When the reaction O-H* + (O)2HfCl2* → (O)3HfCl* + HCl (later ligand exchange; following O-H* + HfCl4 → O-HfCl3* + HCl and then O-H* + O-HfCl3* → (O)2HfCl2* + HCl; the grafted Hf is bonded to two O and one OH of the surface) on amorphous SiO2 with a surface OH concentration of 4.1 per nm² (1.45 nm² cell) is calculated with transition-state theory on r2SCAN+rVV10 (remark: this method missed its lab check on barriers; one patch of a glass that a learned potential made; the products lie above the transition state), the log k (base 10, s⁻¹), 100 °C is 1.5, the log k (base 10, s⁻¹), 200 °C is 4.0, the log k (base 10, s⁻¹), 300 °C is 5.7 and the log k (base 10, s⁻¹), 400 °C is 6.8.

When SiMe3(NHSiMe3) adsorbed on Si(100)-(2×1), with one OH and one H on each dimer, and every OH on the same side of the row (coverage 0.85 per nm², intact) is calculated with HSE06-D3//r2SCAN+rVV10 (remark: not checked against measurements), the binding energy to the surface (negative if bound) is -0.98 eV.

When interstitial O in amorphous In-Ga-Zn oxide (In:Ga:Zn = 4:2:3) (at a site where it rests at charge 0 as a peroxide ion, with O bonded to Ga at 1.96 Å, Zn at 2.07 Å, and O bonded to Zn at 2.19 Å, In at 2.29 Å, In at 2.37 Å, Fermi level at the conduction band minimum, against ½O2) is calculated with DD-PBE0 (remark: a learned potential made the glass; not checked against measurements, and a related check on crystals missed; one site in one model), the energy of formation for charge state 0 is 0.77 eV and the energy of formation for charge state -2 is -0.83 eV.

When a W atom (bonded to 13 W at 2.65 to 3.29 Å and 1 Hf at 3.47 Å; 1.4 Å into the electrode from the electrode's outer plane that the polarization points towards) in a stack of orthorhombic-phase Hf0.5Zr0.5O2 layer contacted on both sides by tungsten (001) is calculated with r2SCAN ΔSCF (remark: atoms' shifts narrowly missed their lab check; one small model of the interface), the W 4f7/2 BE (vs. EF, calibrated to one measured line) is 31.00 eV and the W 4f CLS vs. mean BE inside the electrode is 0.03 eV.

When F in place of one Al atom 5.4 Å below the Al-terminated Al3Ti(110) surface (F relaxes off the site) is calculated with rev-vdW-DF2 (remark: this method missed its lab check on pure metals), the E_sub (F from HF(g) − ½H2(g), Al to Al(s)) is 2.00 eV.

We ran a collision-limit estimate on r2SCAN-D4//PBE0-D3(BJ) on the gas-phase reaction InH2(SH) → InH2 + SH (remark: not checked against measurements) and found that its log10 k∞ (s⁻¹), upper bound, 200 °C is -18.6, its log10 k∞ (s⁻¹), upper bound, 300 °C is -12.4 and its log10 k∞ (s⁻¹), upper bound, 400 °C is -8.1.

When a C–O defect pair (C_Al–O_i) in alpha-Al2O3 (charge +2, spin 1/2, about C1 symmetry, nucleus: O with 3 Al at 1.86 to 1.93 Å and 1 O at 2.08 Å, with the most spin) is calculated with DFT-HSE06, the atomic p spin population ρp (PAW sphere) is 0.641 electrons.

We ran RPBE//rev-vdW-DF2 on SiHF/C54-TiSi2(111) (Si-terminated) (remark: the same calculation in rev-vdW-DF2 missed its lab check) and found that its energy of formation from HF(g), SiH4(g) and H2(g) is -1.10 eV.